First-principles data

r2SCAN with HSE06 band edges predicts that P on Si's site in olivine-type Mg2SiS4 in Pnma (in the growth that favours it most) has a defect formation energy E^f for a mid-gap Fermi level of 0.78 eV.
r2SCAN with HSE06 band edges predicts that oxygen-site nitrogen (N_O) in double perovskite calcium magnesium tungstate (crystallographic site 4e at (0.26, 0.72, 0.45), synthesis conditions most favoring the defect) (remark: further charges may be stable) has a defect formation energy E^f for a mid-gap Fermi level of 2.11 eV.
r2SCAN+rVV10 with HSE06 band edges gives germanium-site hafnium (Hf_Ge) in rhombohedral germanium telluride (defect formation energy minimized over growth conditions) (remark: further charges may be stable) a defect formation energy E^f for a mid-gap Fermi level of 1.90 eV.
r2SCAN with HSE06 band edges predicts that silver-site lithium (Li_Ag) in silver metaphosphate (AgPO3) in P2_1/c, no. 14 (defect formation energy minimized over growth conditions) has a defect formation energy E^f for a mid-gap Fermi level of 0.52 eV.
r2SCAN with HSE06 band edges gives oxygen-site fluorine (F_O) in TiSn9O20 in C2/m, no. 12 (4i, frac. coords. 0.06 0 0.25, growth conditions minimizing the defect's E_form) (remark: further charges may be stable) a defect formation energy E^f for a mid-gap Fermi level of -1.05 eV.
r2SCAN+rVV10 with HSE06 band edges predicts that C vacancy in C16H15NO3S2 in P-1 (site 2i at 0.08 0.71 0.52, in equilibrium with the phases into which the crystal would decompose) has a defect formation energy E^f for a mid-gap Fermi level of 0.72 eV.
r2SCAN+rVV10 with HSE06 band edges gives a titanium monovacancy (V_Ti) in Ba4TiSb4 in P4_2/nmc, no. 137 (defect formation energy minimized over growth conditions) (remark: further charges may be stable) a defect formation energy E^f for a mid-gap Fermi level of 1.47 eV.
r2SCAN with HSE06 band edges predicts that hydrogen at an interstitial site (H_i) in spinel zinc indate in Fd-3m, no. 227 (defect formation energy minimized over growth conditions) has a defect formation energy E^f for a mid-gap Fermi level of -0.15 eV.